{"compound": "S₈TaTi₂V", "space_group": "#35", "method": "PBEsol", "unit cell dimension a [Å]": 8.210, "b [Å]": 8.270, "lattice parameter c [Å]": 6.600, "crystal density [g cm⁻³]": 4.329, "mean nearest-neighbour (NN) spacing [Å]": 2.331, "d_min(V–first shell) [Å]": 2.284}
{"compound": "MgO₃Ti", "space_group": "#167", "method": "optB88-vdW", "remark": "doubtful", "conduction-band effective mass [m0]": 0.90}
{"compound": "cubic perovskite AlO₃Y", "method": "optB86b-vdW", "hole effective mass (harmonic mean over directions) [m0]": 0.750}
{"compound": "Au₃CuSn₄", "space_group": "#51", "method": "MACE-MPA-0 (machine-learned potential)", "heat of formation [eV per atom]": -0.13}
{"compound": "MgAg2SnSe4", "space_group": "C2/m", "method": "PET-OMAD-S (machine-learned potential)", "frequency of the lowest Γ-point optical mode (negative values denote imaginary frequencies) [cm⁻¹]": 56.90}
{"compound": "NPPb₃", "space_group": "#221", "method": "MACE-MPA-0 (machine-learned potential)", "remark": "doubtful: the cell is unstable against strain in DFT", "Voigt–Reuss–Hill shear modulus [GPa]": 14.08, "E_Hill [GPa]": 38.43, "second-order elastic constant C11 [GPa]": 83.36, "second-order elastic constant C12 [GPa]": 29.41, "second-order elastic constant C44 [GPa]": 8.82, "Hill-averaged Poisson ratio": 0.365}
{"compound": "SSeW", "system": "2D form, uniaxial Δa/a0 = +1.5%, with a the shortest lattice vector", "method": "PET-OMat-S (machine-learned potential)", "strain energy [meV atom⁻¹]": 2.438, "uniaxial stress (tension positive) [N/m]": 1.669}
{"compound": "FeGd₃Tl₁₀", "space_group": "#47", "method": "PBE+U", "magnetization M [μ_B/atom]": 1.44}
{"compound": "B₇GaN₄P₄", "space_group": "#25", "system": "at 1 gigapascals", "method": "PBE+D3(BJ)", "longest B bond length in the first coordination shell [Å]": 1.775, "volume strain εV [%]": -2.830}
{"compound": "GePdPt₃Si₃", "space_group": "#6", "system": "[010] axis strained uniaxially by -1%", "method": "r²SCAN", "N(E) within ~0.2 eV of EF [states/eV per atom]": 0.238, "strain energy [meV atom⁻¹]": 0.688, "σ (uniaxial, tension positive) [GPa]": -1.446}
{"compound": "Ag₆Cr₂F₁₈Mn", "space_group": "#164", "method": "r²SCAN", "largest atomic spin magnetic moment [μ_B]": 2.860}
{"compound": "ordered Na₀.₇₅Li₀.₂₅I", "space_group": "#215", "method": "vdW-DF", "conduction-band effective mass [m0]": 0.36}
{"compound": "Zn3S2Te", "space_group": "P3m1", "method": "PET-OMat-S (machine-learned potential)", "frequency of the lowest Γ-point optical mode (negative values denote imaginary frequencies) [cm⁻¹]": 42.70}
{"compound": "Co₃V₁₃", "space_group": "#123", "method": "SCAN", "remark": "doubtful: it includes the strain energy of another functional's geometry", "heat of formation [eV per atom]": -0.09}
{"compound": "YSc3InN5", "space_group": "Cm", "system": "-1.5% biaxial strain in the (010) plane", "method": "PET-OMAD-S (machine-learned potential)", "strain energy [meV atom⁻¹]": 6.975, "half-trace of the in-plane stress tensor (compression negative) [GPa]": -6.294}
{"compound": "BiSbSe2Te", "space_group": "R3m", "method": "revPBE+D3", "volume per atom [A^3/atom]": 29.5}